| crystal | case | theory | remark | log10 of the Eyring rate constant per bond (s⁻¹) at 80 °C and 1 M preassociated etchant |
|---|---|---|---|---|
| aqueous Hf-O scission with HBr as the etching species (Hf(OH)3-OHf(OH)3 cluster for HfO2) | 1 M pre-complexed etchant, +3 explicit H2O, new metal-ligand bond forms first | PBE0-D3(BJ)/SMD//B3LYP-D4 | this method missed its lab check; the change with temperature is unreliable; the metal has fewer neighbors than in many solids, so may react far more easily than its film; the metal may hold too few waters; ωB97M-V's barriers on metals are below measured ones; forms with a further bridge, which can be much lower, were left out | 5.5 |